Simulation summary

According to DFT-PBE, a freestanding sheet of WS₂ has a work function φ of 5.64 eV.

According to DFT-PBEsol, a freestanding sheet of CoBrCl (+1% equibiaxial in-plane strain) has a work function φ of 5.88 eV.

According to MS2, a sheet of LiFeI4 has a work function φ of 5.59 eV.

At the DFT-PBEsol level, a freestanding sheet of NbSSe (+1% equibiaxial in-plane strain) (remark: doubtful) shows a work function φ of 5.90 eV.